First-principles data

When Ba4 Cl4 F1 H3 (I-42m) is calculated with PBE, the calculated energy band gap is 3.77 eV. When Bi2Br3I3 (Cm) is calculated with r²SCAN+rVV10 (remark: doubtful: it includes the strain energy of another functional's geometry), the enthalpy of formation is -0.92 eV atom⁻¹. When a magnesium-for-titanium substitution in Ta3TiC4 (tantalum titanium carbide) (P4/mmm) (substitution level 1/4) is calculated with PBEsol, the DOS within ~0.4 eV of E_F is 0.273 states/eV per atom. We ran r²SCAN+rVV10 on rock-salt magnesium oxide(110) (13.4 Å thick film) and found that its ionization potential is 4.87 eV. When MgO (Fm-3m) is measured, the ionisation energy is 6.7 eV (MIES). When a two-dimensional crystal of ordered GeS0.5Se0.5 (Pmc2_1) (3L) is calculated with LDA (VWN) (remark: doubtful: it includes the strain energy of another functional's geometry), the energy of cleavage is 0.38 J/m2. When a two-dimensional crystal of CdI2-type hafnium disulfide (3L) is calculated with LDA, the electron affinity (EA) is 5.53 eV. When ordered GaSe0.25S0.75 (Cm) is calculated with PBEsol+D3(BJ) (remark: doubtful: it includes the strain energy of another functional's geometry), the enthalpy of formation is -0.69 eV atom⁻¹. We ran PET-OMat-S (machine-learned potential) on InVC2 (indium vanadium carbide) (R3m) and found that its bulk modulus B_0 is 133 GPa.